Calculated properties

1. N on O's site near the interface of amorphous HfO2 on amorphous InGaZn4O7, 0.7 Å into the amorphous HfO2 from interface 2, at a site bonded to 3 Hf: TASK (remark: one site in one model; a metastable level in HSE06; the defect moves or rebonds away from this site; includes a wider rearrangement of the stack; not converged with the cell's size; its depth differs with its charge; the same calculation in HSE06 missed its lab check) thermodynamic transition level ε(+4/+3) relative to the valence band maximum of amorphous InGaZn4O7 1.62 eV
2. interstitial C near the interface of amorphous Al2O3 on amorphous InGaZn4O7, 2.0 Å into the amorphous Al2O3 from interface 2, bonded to 1 Al + 2 O at charge +2, bonded to 2 Al + 1 O at charge 0: HSE06 (remark: one site in one model; one charge is only metastable; includes a wider rearrangement of the stack; not converged with the cell's size; this method missed its lab check) thermodynamic transition level ε(+2/+1) relative to the valence band maximum of amorphous InGaZn4O7 4.19 eV, E_C − E_t (+2/+1, a-InGaZn4O7) -1.71 eV, thermodynamic transition level ε(+2/+1) relative to the valence band maximum of amorphous Al2O3 4.18 eV, E_C − E_t (+2/+1, a-Al2O3) 1.26 eV, thermodynamic transition level ε(+2/0) relative to the valence band maximum of amorphous InGaZn4O7 3.40 eV, E_C − E_t (+2/0, a-InGaZn4O7) -0.93 eV